compound, symmetry, case, method, remark, result
"Me-amd loss from adsorbed Al(Me-amd)(C2H5), giving Al(C2H5)* + Me-amd*, on Al/Ir-terminated IrAl(110)", -, "Me-amd: N,N'-dimethylacetamidinate", rev-vdW-DF2, this method missed its lab check; the saddle has no imaginary mode on a rigid slab, activation barrier from the adsorbed reactant 0.23 eV
t-phase HfO2 (space group P42/nmc) with 9.38 cation% Ti, -, "stress-free, one quasi-random Hf29Ti3O64 cell", r2SCAN+rVV10, "the tetragonal cell is distorted, and is tetragonal only on average; the cell is held, and may deform if free", effective polar phonon frequency 199 cm-1
bare W(110), -, "reaction AcOH → OAc* + H* (by O-H scission; AcOH = acetic acid), 1.13 nm² cell, gas at 10 Pa", transition-state theory on r2SCAN+rVV10, this method missed its lab check on sticking probabilities; with estimated vibrations, log10 of the reverse rate constant in s⁻¹ (250 °C) -3.5; log10 of the reaction probability per collision (250 °C) 0.0
gas-phase bond fission of BOBr yielding BO + Br, -, -, PBE0-D3(BJ)//ωB97X-D3(BJ), not checked against measurements, bond dissociation energy at 0 K 4.41 eV
wurtzite GaN, -, "nitrogen-on-gallium antisite defect, charge +1, spin 1/2, about C3v symmetry, nucleus: Ga with 4 N at 1.93 to 1.94 Å, 4.9 Å from the atom with the most spin", DD-PBE0 on HSE06 geometries, "rough, as it's sensitive to the k-mesh; the isotropic part lacks core polarization", isotropic ⁶⁹Ga hyperfine coupling a 7.53 MHz; axial ⁶⁹Ga hyperfine coupling b (A∥ = a + 2b) 0.73 MHz
amorphous HfO2 surface with an OH density of 6.7 nm⁻², -, "dimethylbis(methylcyclopentadienyl)hafnium adsorbed on a full inhibitor layer of (dimethylamino)trimethylsilane (bound by SiMe3(NMe2) + H* → SiC3H9* + C2H7N; 2.5 per nm²), less one molecule per cell,, 1.19 nm² cell, gas at 10 Pa", transition-state theory on r2SCAN+rVV10, not checked against measurements; one patch of a glass that a learned potential made; with estimated vibrations, "log10 of the equilibrium fractional coverage by the intact molecule, ignoring reactions (250 °C) -5.2"
amorphous SiO2 with 4.1 F per nm², -, "HfCl4 adsorbed, 1.45 nm² cell", transition-state theory on optB88-vdW//r2SCAN+rVV10, not checked against measurements; one patch of a glass that a learned potential made; the slab has a lower form, Arrhenius activation energy of molecular desorption (250 °C) 0.60 eV; log10 of the rate constant of molecular desorption in s⁻¹ (150 °C) 9.2; log10 of the rate constant of molecular desorption in s⁻¹ (250 °C) 10.6; log10 of the rate constant of molecular desorption in s⁻¹ (350 °C) 11.5; log10 of the rate constant of molecular desorption in s⁻¹ (450 °C) 12.1
Lu3Ni6Si2, Im-3m, r2SCAN structure, PBEsol, -, ballistic conductance per area (across the (001) plane) 0.177 ×10¹⁵ S/m²; ballistic conductance per area (across the (110) plane) 0.180 ×10¹⁵ S/m²; ballistic conductance per area (across the (111) plane) 0.182 ×10¹⁵ S/m²
Al, Fm-3m, "step along [011] on the (100) surface, unreconstructed, one layer high, from the vicinal (7 -1 1) surface with terraces 9.9 Å wide, for the Al atom with 7 neighbours within 3.41 Å", PBEsol, -, outward displacement from the bulk site (normal to the vicinal surface) -0.08 Å; mean change in its bond lengths from the bulk -0.9 %
amorphous InGaZnO4 containing an O_i defect, -, "at a site where it rests at charge 0 as a peroxide ion, with O bonded to Ga at 2.04 Å, Zn at 2.16 Å, In at 2.27 Å, and O bonded to Ga at 2.06 Å, Ga at 2.15 Å, In at 2.42 Å", HSE06 (relaxed in HSE06), "a learned potential made the glass; not checked against measurements, and a related check on crystals missed; one site in one model", effective correlation energy U -0.54 eV
"the aqueous conversion of [In(C2HO4)(H2O)6]²⁺ (pentagonal bipyramidal, singlet, ligand bound by 1 carboxyl O, protonated at carboxyl O) to [In(C2HO4)(H2O)4]²⁺ (octahedral, singlet, ligand bound by 2 carboxyl O, protonated at carboxyl O)", -, "balanced by liquid water; ligand, in any protonation state: oxalate", LC-ωPBE-D3(BJ)/SMD//B3LYP-D4 with no outer waters, not checked against measurements, standard Gibbs energy change at 25 °C -29.0 kJ/mol
interstitial O near the interface of amorphous HfO2 on amorphous SiO2, -, "1.8 Å into the amorphous HfO2 from interface 2, bonded to 4 Hf at charge +2, bonded to 2 Hf + 1 Si at charge -2, Fermi level at the VBM of amorphous HfO2, against O2 molecules", HSE06, one site in one model; includes a wider rearrangement of the stack; the defect moves or rebonds away from this site; not converged with the cell's size; its depth differs with its charge; not checked against measurements, formation energy (charge -2) 3.93 eV
the reaction Al(CH2CHCH2)Cl2* → Al(CH2CHCH2)Cl* + Cl* on Al/Rh-terminated RhAl(110), -, -, harmonic transition-state theory on r2SCAN+rVV10//rev-vdW-DF2, the same calculation in rev-vdW-DF2 missed its lab check on barriers, "log10 of the forward rate constant in s⁻¹ (200 °C) 10.9; log10 of the forward rate constant in s⁻¹ (300 °C) 11.3; log10 of the forward rate constant in s⁻¹ (400 °C) 11.6; log10 of the backward rate constant in s⁻¹ (300 °C, per site at unit coverages) 9.9; log10 of the reaction probability per collision from the gas (300 °C) 0.0"
gaseous C2F5CH=CH2, -, "name: 3,3,4,4,4-pentafluoro-1-butene", binary-encounter-Bethe (BEB) theory on Hartree-Fock orbitals with an ωB97M-V threshold, not checked against measurements, total electron-impact ionization cross section at 12 eV 0.0781 Å²; total electron-impact ionization cross section at 15 eV 0.413 Å²; total electron-impact ionization cross section at 20 eV 1.44 Å²; total electron-impact ionization cross section at 30 eV 4.72 Å²; total electron-impact ionization cross section at 50 eV 8.72 Å²; total electron-impact ionization cross section at 70 eV 10.4 Å²
Ti(N(CH3)2)Cl adsorbed on Al-terminated Al3Ti(110), -, -, rev-vdW-DF2, the program warned about an electronic state, Ti-Cl bond length within the adsorbate 2.33 Å
Al7BN8, Cm, "indium at the aluminum position, an ordered alloy, on the 4b site with 4 N neighbours at a mean 1.90 Å", DD-RSH-CAM, -, "distance from the In atom to its nearest neighbour, N (charge 0) 2.06 Å; displacement of the In atom from the lattice site (charge 0) 0.03 Å; distance from the In atom to its nearest neighbour, N (charge -1) 2.10 Å; displacement of the In atom from the lattice site (charge -1) 0.15 Å; distance from the In atom to its nearest neighbour, N (charge -2) 2.14 Å; displacement of the In atom from the lattice site (charge -2) 0.22 Å"
"Ge–Si bond-breaking reaction with two HF in aqueous etching of SiGe, modeled by the GeH2(SiH3)-SiH3 cluster", -, "3 further explicit waters, etchant at 1 mol/L, its parts already together, direct path with no adduct", ωB97M-V/C-PCM//B3LYP-D4, this method missed its lab check; the change with temperature is unreliable; ωB97M-V's barriers for Ge and SiGe are far above those from measured etch rates, "log10 of the Eyring rate per bond in s⁻¹ (80 °C, 1 mol/L of preassociated etchant) -17.5"
clean RuAl(110), -, "Hf atom (in C11H22HfN3; bonded to 3 N and C, and to Ru and Al of the surface) of reacted HfCp(NMe2)3 (split into C11H22HfN3 (on Al and Ru) and H (on Ru)), coverage 1.00 per nm²", RPBE ΔSCF on r2SCAN+rVV10 geometries, "its lab check passed, but had no case like this; its calibration, in a metal, may not carry over; other products may be lower; less sure for a transition metal in a compound", "core-level Hf 4f7/2 binding energy (from the Fermi level, calibrated to one measured line) 15.11 eV"
amorphous phase of In-Ga-Zn-O with 4:2:3 cation stoichiometry, -, "O atom (of a hydroxyl; neighbours Zn at 2.02 Å (which has 4 O), Zn at 2.05 Å (4 O), In at 2.30 Å (6 O); H at 0.993 Å; 0.99 Å from the defect) at interstitial H (charge +1; as a hydroxyl; nearest metals Zn at 2.3 Å, Zn at 2.4 Å, In at 2.7 Å, In at 2.8 Å and Ga at 2.9 Å)", r2SCAN with half a core hole, such values missed their lab check; a learned potential made the glass; the structure isn't a minimum in HSE06; includes a lasting rearrangement of the glass, shift of the onset of the O K-edge absorption (relative to the same atom without the defect) 1.81 eV; shift of the centroid of the O K-edge absorption (relative to the same atom without the defect) 1.50 eV
HF* → F* + H* on Si-terminated tetragonal MoSi2(112), -, -, r2SCAN+rVV10//rev-vdW-DF2, not checked against measurements, reaction energy (each species adsorbed separately) -2.20 eV
"AlEt3 adsorbed on bare Si0.5Ge0.5(100), with buckled dimers (p(2×2))", -, "coverage 0.82 per nm², intact", r2SCAN+rVV10, "one random arrangement of the alloy; at best metastable, as a reacted form is lower in r2SCAN+rVV10", shortest bond from adsorbate Al to surface Ge 2.61 Å; largest change in C-H bond length on adsorption 0.084 Å; largest change in Al-C bond length on adsorption 0.070 Å; largest change in C-C bond length on adsorption -0.047 Å
"initially bare InP(110), after adsorbing 0.7 HCl per nm²", -, 1.47 nm² cell, r2SCAN+rVV10, from a provisional projection, mean Cl-In ICOHP (added Cl bonded to 1 In) -5.32 eV; mean Cl-In bond order ICOBI (added Cl bonded to 1 In) 0.80
clean Mo(110) surface, -, "reaction HfCpCl3 → Hf(C5H5)Cl2* + Cl* (HfCpCl3 = trichloro(cyclopentadienyl)hafnium), 1.12 nm² cell", RPBE//r2SCAN+rVV10, not checked against measurements, reaction energy (from the separated reactants to the adsorbed products) -1.08 eV
product complex of the gas-phase protolysis RuCp2 + HCOOH → Ru(HCOO)Cp + CpH, -, singlet, ωB97X-D3(BJ), -, H-C distance (bond that the reaction forms) 1.10 Å; H-C Mayer bond order (bond that the reaction forms) 0.93
amorphous Al2O3 surface with an OH density of 7.2 nm⁻², -, "reaction [C6H6N]* + AlMe2(OiPr) → Me* + [C6H6N]AlMe(OiPr) (AlMe2(OiPr) = isopropoxodimethylaluminium) at a full inhibitor layer of aniline (bound by aniline + OH* → C6H6N* + H2O; 4.5 per nm²), 1.11 nm² cell, gas at 10 Pa", transition-state theory on HSE06-D3(BJ)//r2SCAN+rVV10, not checked against measurements; a higher saddle may lie on the way; an unconfirmed saddle; one patch of a glass that a learned potential made; the slab has a lower form; with estimated vibrations, log10 of the rate constant of the reaction from the adsorbed state in s⁻¹ (250 °C) -18.5
a-Si3N4 slab terminated by NH2 (4.3 nm⁻²) and NH (4.3 nm⁻²), -, "MoCl5 adsorbed on a full inhibitor layer of CF3C2H4SH (bound by CF3C2H4SH + NH2* → C3H4SF3* + NH3; 3.4 per nm²), less one molecule per cell,, 1.16 nm² cell", optB88-vdW//r2SCAN+rVV10, not checked against measurements; one patch of a glass that a learned potential made; the reference layer relaxed to a lower form; the slab has a lower form, molecular adsorption energy (negative if bound) -1.23 eV
C segregated to the coincidence interface between Ru(0001) and Si-terminated 3C-SiC(111), -, "one solute atom per 0.76 nm², matched at 4:3 surface cells, rotated by 30°, SiC strained by 1.4% and 1.4%", r2SCAN, "this method missed its lab check; an idealized interface, with no sites tried inside the SiC; includes a transfer of charge that parted faces wouldn't have", Rice-Wang change in the work of separation per solute atom (negative if embrittling) (solute on the SiC fracture surface) -0.27 eV; change in the work of separation per area (solute on the SiC fracture surface) -0.06 J/m²
the gas-phase reaction SbH2(NEt2) → SbH + HNEt2, -, -, PBE0-D3(BJ), not checked against measurements, reaction enthalpy at 298 K 67.5 kJ/mol; reaction entropy at 298 K and 1 bar 145 J/(mol K)
c-In2O3, -, "cerium at the indium position, on the 24d site with 6 O neighbours at a mean 2.19 Å", r2SCAN with HSE06 band edges + a polaron self-interaction correction, such peaks were too low in GaN; not checked against measurements, emission peak if radiative (hole capture at charge 0) 1.42 eV
gaseous Sb(vinyl), -, name: vinylantimony, ωB97M-V//ωB97X-D3(BJ), -, ground-state spin multiplicity 3
gas-phase reaction Al(hfac)Cl2 → AlCl2 + hfac, -, hfac: hexafluoroacetylacetonate, optB88-vdW//PBE0-D3(BJ), not checked against measurements, reaction enthalpy at 298 K 548.7 kJ/mol
the gas-phase dissociative ionization e⁻ + InH(OH2) → InH⁺ + H2O + 2 e⁻, -, -, B2GP-PLYP-D3(BJ)//ωB97X-D3(BJ), not checked against measurements, thermochemical threshold energy at 0 K 8.21 eV